First-principles data

With non-SCC DFTB (tight binding), we obtain for SiO2 (space group I-42d) (at 8 GPa) (remark: doubtful: it includes the strain energy of another functional's geometry) a relative enthalpy ΔH vs. the Ibam polymorph of -587.9 meV atom⁻¹.